Q: What does r2SCAN give for Li7Ba2 (R-3m)?
A: The mean Bader charge on lithium atoms is 0.82 e and the mean Bader charge on barium atoms is 0.69 e.

Q: What does r2SCAN+SOC give for Ca2NiTiO6 (R-3)?
A: The valence-band spin splitting is 0.00 meV, the k-linear spin-splitting coefficient of the valence band is 0.00 eV Å, the spin splitting Δ_CB is 0.00 meV and the conduction-band spin-splitting constant α is 0.00 eV Å.

Task: estimate the r2SCAN result for Sr4MnN4 (P-1).
Answer: D_calc 4.45 g cm⁻³

Q: What does r2SCAN give for MgIrBi (F-43m)?
A: The Bader volume averaged over Mg sites is 6.4 Å^3, the Bader volume averaged over Ir sites is 31.4 Å^3 and the Bader volume averaged over Bi sites is 27.6 Å^3.